When Mn3Se2S2 [P-1] is calculated with r2SCAN, the bulk modulus is 50 GPa.
When Ba2In2Ga [C2/m] is calculated with r2SCAN, the bulk modulus is 30 GPa.
We ran r2SCAN on alpha-gallium(III) nitride and found that its bulk modulus is 197 GPa. Experiment gives GaN (P63mc) a bulk modulus of 210 GPa (wurtzite, Brillouin scattering).
When Mg2VO3 [Immm] is calculated with r2SCAN+U, the bulk modulus is 173 GPa.
When SmAgSi [P-62m] is calculated with r2SCAN, the bulk modulus is 89 GPa.
We ran r2SCAN on Ca2Zn17 [R-3m] and found that its bulk modulus is 80 GPa.
When C18H32Cl2N2O4 [P-1] is calculated with r2SCAN+rVV10, the bulk modulus is 13 GPa.
When C10H15CaNO9P2 [P-1] is calculated with r2SCAN+rVV10, the bulk modulus is 30 GPa.